DFT results

compound; case; theory; remark; result
C2H5* on Mo(110); A = 1.12 nm²; r²SCAN+rVV10//rev-vdW-DF2; -; "mean formation energy per adsorbate (0.9 per nm², against CH4(g) and H2(g)) 0.38 eV; mean formation energy per adsorbate (1.8 per nm², against CH4(g) and H2(g)) 0.40 eV; mean formation energy per adsorbate (2.7 per nm², against CH4(g) and H2(g)) 0.42 eV; mean formation energy per adsorbate (3.6 per nm², against CH4(g) and H2(g)) 0.44 eV; mean formation energy per adsorbate (4.5 per nm², against CH4(g) and H2(g)) 0.56 eV; mean formation energy per adsorbate (5.3 per nm², against CH4(g) and H2(g)) 0.61 eV"
N(CH3)2* on Si-terminated tetragonal MoSi2(112); A = 1.24 nm²; r²SCAN+rVV10//rev-vdW-DF2; "not checked against measurements; the surface itself rearranges"; "mean formation energy per adsorbate (5.6 per nm², against CH4(g), NH3(g) and H2(g)) 1.31 eV; mean formation energy per adsorbate (6.5 per nm², against CH4(g), NH3(g) and H2(g)) 1.57 eV"
CHC adlayer on the Si-terminated C49-TiSi2(021) surface (a < c < b); A = 1.36 nm²; r²SCAN+rVV10//rev-vdW-DF2; "not checked against measurements; the surface itself rearranges"; "mean formation energy per adsorbate (5.2 per nm², against CH4(g) and H2(g)) 2.96 eV; mean formation energy per adsorbate (7.4 per nm², against CH4(g) and H2(g)) 3.13 eV; mean formation energy per adsorbate (8.1 per nm², against CH4(g) and H2(g)) 3.19 eV; mean formation energy per adsorbate (8.8 per nm², against CH4(g) and H2(g)) 3.26 eV; mean formation energy per adsorbate (11.1 per nm², against CH4(g) and H2(g)) 3.45 eV; mean formation energy per adsorbate (14.7 per nm², against CH4(g) and H2(g)) 3.92 eV"
adsorbate layer of CH3O on CoSi2(111) with Si termination; A = 1.12 nm²; rev-vdW-DF2; "not checked against measurements; the surface itself rearranges; may be far too high, as forms that rebuild the surface were set aside"; "mean formation energy per adsorbate (11.7 per nm², against CH4(g), H2O(g) and H2(g)) 0.69 eV; mean formation energy per adsorbate (12.6 per nm², against CH4(g), H2O(g) and H2(g)) 0.92 eV"